First-principles data

Crystal & System & Theory & Remark & Result \\
\hline
adsorbate-free Cu(110) & N atom (in H3N2; bonded to 2 H and N, and to Cu of the surface) of the adsorbed product of the step N2H4 → NHNH2* + H* (N2H4 dissociates at a bond to H), surface coverage 0.93 nm⁻² & r2SCAN ΔSCF on r2SCAN+rVV10 geometries & not checked against measurements; the product may have lower forms & core-level N 1s binding-energy shift (relative to N bonded to 2 H and N in gaseous N2H4, after adding the adsorbate-free surface's work function) -1.17 eV; initial-state part of the N 1s shift (relative to N bonded to 2 H and N in gaseous N2H4, after adding the adsorbate-free surface's work function) 2.36 eV; final-state (screening) part of the N 1s shift (relative to N bonded to 2 H and N in gaseous N2H4, after adding the adsorbate-free surface's work function) -3.53 eV \\
2H-AlN & pair made of O replacing N and Sc replacing Al, charge +1, atom: N with 3 Al at 1.87 to 1.88 Å and 1 Sc at 2.02 Å, 2.0 Å from the defect & PBEsol ΔSCF on r2SCAN geometries & such values missed their lab check & core-level N 1s binding-energy shift (relative to the perfect crystal) 0.18 eV \\
hexagonal GaN & Mo interstitial, charge +4, atom: N with 1 Mo at 1.75 Å and 3 Ga at 2.03 to 2.21 Å, 1.8 Å from the defect & HSE06 ΔSCF on r2SCAN geometries & such values missed their lab check & core-level N 1s binding-energy shift (relative to the perfect crystal) 2.93 eV \\
SiO₂ on the polar planes of Al₀.₂₅Ga₀.₇₅N & N atom (bonded to 2 Al at 1.80 Å and 1 Ga at 1.85 Å; 0.0 Å from the defect's centre; 1.1 Å into the Al0.25Ga0.75N from the interface at the N face (000-1) of Al0.25Ga0.75N) at an N dangling bond (backed by two Al and one Ga) (charge -1; 1.1 Å into the Al0.25Ga0.75N from the interface at the N face (000-1) of Al0.25Ga0.75N) in a stack & HSE06 ΔSCF & atoms' shifts narrowly missed their lab check; one small model of the interface & core-level N 1s binding-energy shift (relative to the same atom without the defect) -2.84 eV \\